Calculated properties

formula, symmetry, functional, ΔHf [eV/atom]
trigonal Co3NiCu8 intermetallic, P3m1, r²SCAN, 0.06
tetragonal PbCd9Be10Te20 (lead cadmium beryllium telluride), I-4, r²SCAN+rVV10, -0.44
rhombohedral Cs2Ba2Te3 (cesium barium telluride), R-3m, r²SCAN+rVV10, -1.65
monoclinic CsLaTaNbO7, Pc, r²SCAN, -3.17
Ca5Sn2, Cccm, r²SCAN, -0.61
trigonal Pm2O3 (promethium oxide), P-3m1, r²SCAN, -3.69
trigonal Hg4Sc3Hf6N8 (mercury scandium hafnium nitride), P-3m1, r²SCAN, -1.59
orthorhombic In2Te2Se, Imm2, r²SCAN+rVV10, -0.49